## In2NSb in P3m1
DFT (PBEsol) results
V/N: 22.1 Å³/atom

## calcium peroxide in I4/mmm, tetragonal
PBE+D4 results
V/N: 12.3 Å³/atom

## rhombohedral germanium telluride, ε$_{biax}$ = +1.5% in the (0001) plane, all other strains zero
DFT (PBEsol) results
remark: without LO-TO splitting
highest Γ-point phonon frequency: 122 cm-1
measured: unstrained GeTe (rhombohedral, R3m): highest zone-centre phonon 122 cm⁻¹ (A1 mode, Raman)

## BaGaGeH in P3m1
MACE-MPA-0 (machine-learned potential) results
incompressibility: 40 GPa